BBO in Pbcn by r2SCAN+SOC => magnitude of the valence-band spin splitting 0.00 meV, linear spin-splitting coefficient for holes 0.00 eV Å, conduction-band spin splitting 0.00 meV, conduction-band spin-splitting coefficient α 0.00 eV Å
Cs5InCl6 in C2/m by r2SCAN+SOC => magnitude of the valence-band spin splitting 0.00 meV, linear spin-splitting coefficient for holes 0.00 eV Å, conduction-band spin splitting 0.00 meV, conduction-band spin-splitting coefficient α 0.00 eV Å
C12H12Br2CdN2O2 in P-1 by r2SCAN+SOC => magnitude of the valence-band spin splitting 0.00 meV, linear spin-splitting coefficient for holes 0.00 eV Å, conduction-band spin splitting 0.00 meV, conduction-band spin-splitting coefficient α 0.00 eV Å
LuTiO3I in C2/m by r2SCAN+SOC => magnitude of the valence-band spin splitting 0.00 meV, linear spin-splitting coefficient for holes 0.00 eV Å, conduction-band spin splitting 0.00 meV, conduction-band spin-splitting coefficient α 0.00 eV Å
RbKPdCl4 in Pmmm by r2SCAN+SOC => magnitude of the valence-band spin splitting 0.00 meV, linear spin-splitting coefficient for holes 0.00 eV Å, conduction-band spin splitting 0.00 meV, conduction-band spin-splitting coefficient α 0.00 eV Å
La2HgO4 in C2/m by r2SCAN+SOC => magnitude of the valence-band spin splitting 0.00 meV, linear spin-splitting coefficient for holes 0.00 eV Å, conduction-band spin splitting 0.00 meV, conduction-band spin-splitting coefficient α 0.00 eV Å
SrLaScO4 in Cmc21 by r2SCAN+SOC => magnitude of the valence-band spin splitting 0.00 meV, conduction-band spin splitting 0.00 meV
Ba2Mg(OH)6 in P21/c by r2SCAN+SOC => magnitude of the valence-band spin splitting 0.00 meV, linear spin-splitting coefficient for holes 0.00 eV Å, conduction-band spin splitting 0.00 meV, conduction-band spin-splitting coefficient α 0.00 eV Å
antimony trioxide in C2/m by r2SCAN+SOC => magnitude of the valence-band spin splitting 0.00 meV, linear spin-splitting coefficient for holes 0.00 eV Å, conduction-band spin splitting 0.00 meV, conduction-band spin-splitting coefficient α 0.00 eV Å
ordered CsNa0.5Li1.5Sb in Pm by r2SCAN+SOC => magnitude of the valence-band spin splitting 0.00 meV, linear spin-splitting coefficient for holes 0.17 eV Å, conduction-band spin splitting 0.00 meV
Pb2ScInBr8 in P2/m by r2SCAN+SOC => magnitude of the valence-band spin splitting 0.00 meV, linear spin-splitting coefficient for holes 0.00 eV Å, conduction-band spin splitting 0.00 meV, conduction-band spin-splitting coefficient α 0.00 eV Å
NH4Zn(HPO4)(H2PO4) in P21/c by r2SCAN+SOC => magnitude of the valence-band spin splitting 0.00 meV, linear spin-splitting coefficient for holes 0.00 eV Å, conduction-band spin splitting 0.00 meV, conduction-band spin-splitting coefficient α 0.00 eV Å
ordered RbMg0.5Zn0.5Cl3 in R-3m by r2SCAN+SOC => magnitude of the valence-band spin splitting 0.00 meV, linear spin-splitting coefficient for holes 0.00 eV Å, conduction-band spin splitting 0.00 meV, conduction-band spin-splitting coefficient α 0.00 eV Å
ordered Ba0.25Sr0.5Ca0.25Te in P2/m by r2SCAN+SOC => magnitude of the valence-band spin splitting 0.00 meV, linear spin-splitting coefficient for holes 0.00 eV Å, conduction-band spin splitting 0.00 meV, conduction-band spin-splitting coefficient α 0.00 eV Å
Ba6Ca6Mg(CO3)13 in R3 by r2SCAN+SOC => magnitude of the valence-band spin splitting 0.00 meV, conduction-band spin splitting 0.00 meV
BiScS3 in P21/m by r2SCAN+SOC => magnitude of the valence-band spin splitting 0.00 meV, linear spin-splitting coefficient for holes 0.00 eV Å, conduction-band spin splitting 0.00 meV, conduction-band spin-splitting coefficient α 0.00 eV Å
NaClF2 in R-3m by r2SCAN+SOC => magnitude of the valence-band spin splitting 0.00 meV, linear spin-splitting coefficient for holes 0.00 eV Å, conduction-band spin splitting 0.00 meV, conduction-band spin-splitting coefficient α 0.00 eV Å
Cs2CuNbS4 in Fddd by r2SCAN+SOC => magnitude of the valence-band spin splitting 0.00 meV, linear spin-splitting coefficient for holes 0.00 eV Å, conduction-band spin splitting 0.00 meV, conduction-band spin-splitting coefficient α 0.00 eV Å
La3Mg2Sb3O14 in R-3m by r2SCAN+SOC => magnitude of the valence-band spin splitting 0.00 meV, linear spin-splitting coefficient for holes 0.00 eV Å, conduction-band spin splitting 0.00 meV, conduction-band spin-splitting coefficient α 0.00 eV Å
CsBiPdF6 in Cm by r2SCAN+SOC => magnitude of the valence-band spin splitting 7 meV, linear spin-splitting coefficient for holes 0.07 eV Å, conduction-band spin splitting 4 meV, conduction-band spin-splitting coefficient α 0.17 eV Å
Ca2BN2Cl in R-3m by r2SCAN+SOC => magnitude of the valence-band spin splitting 0.00 meV, linear spin-splitting coefficient for holes 0.00 eV Å, conduction-band spin splitting 0.00 meV, conduction-band spin-splitting coefficient α 0.00 eV Å
gamma-triphosphorus pentanitride by r2SCAN+SOC => magnitude of the valence-band spin splitting 2 meV, conduction-band spin splitting 1 meV
AgCdAlF6 in P-31c by r2SCAN+SOC => magnitude of the valence-band spin splitting 0.00 meV, linear spin-splitting coefficient for holes 0.00 eV Å, conduction-band spin splitting 0.00 meV, conduction-band spin-splitting coefficient α 0.00 eV Å
FrCuZrS3 in Cmcm by r2SCAN+SOC => magnitude of the valence-band spin splitting 0.00 meV, linear spin-splitting coefficient for holes 0.00 eV Å, conduction-band spin splitting 0.00 meV, conduction-band spin-splitting coefficient α 0.00 eV Å